First-principles data

GaInCr2O8 in P-3m1
functional: MS-PBEl
remark: doubtful
electron effective mass: 2.78 m_e

perovskite potassium tantalum oxide, +1% biaxial strain in the (110) plane
functional: r²SCAN-L
electron effective mass: 0.43 m_e
measured: unstrained KTaO3 (perovskite, Pm-3m): electron mass 0.69 m_e

B3 beryllium selenide, -3% biaxial strain in the (111) plane, other dimensions held
functional: PBEsol
electron effective mass: 0.33 m_e

C22H32Se4 in P-1
functional: rVV10
remark: doubtful
electron effective mass: 4.68 m_e

Kr in Fm-3m, at 2 GPa
functional: MS1
electron effective mass: 0.43 m_e
measured: Kr (solid, Fm-3m) at ambient pressure: electron mass 0.5 m_e (from Wannier series of methyl iodide impurity, impurity absorption spectra)

Sn2Pb2GeSTe4 in Imm2, -1% biaxial strain in the (001) plane
functional: PBEsol
remark: doubtful
electron effective mass: 0.19 m_e

Cs2Cu2Cd2Se3S in Cm, +2.25% uniaxial strain along [100]
functional: PBEsol
electron effective mass: 0.28 m_e

1T-Sc2CCl2 in P-3m1
functional: HISS
electron effective mass: 0.56 m_e

N in Immm, at 4.5 GPa
functional: LAK
electron effective mass: 1.41 m_e

C3H6Cl6Si3 in P-1, at 2 GPa
functional: r²SCAN+D3(BJ)
remark: doubtful
electron effective mass: 1.94 m_e

LiCdBN2 in I-4m2
functional: HSEsol
electron effective mass: 0.47 m_e

CdSiN2 in I-42d, +2.4% biaxial strain in the (001) plane
functional: r²SCAN
electron effective mass: 0.31 m_e